Formula	Space group	System	Theory	Remark	Result
LaRu2B2	Fddd	-	r2SCAN	-	mean atomic volume 15 Å³ per atom
Y3Sc2InN6	C2/m	+3.6% uniaxial strain along [010]	PBEsol	without LO-TO splitting	highest Γ-point phonon frequency 604 1/cm
Cd3Zn4Se7	R3	-	PET-OMat-S (machine-learned potential)	-	lowest optical-branch frequency at the BZ center (negative for an imaginary mode) 49.68 1/cm
AgCd2InS4	I-42m	ε_biax = -1.5% in the (001) plane	r2SCAN	-	E(ε) − E(0) 1.619 meV/atom; mean biaxial stress (tension positive) -0.697 GPa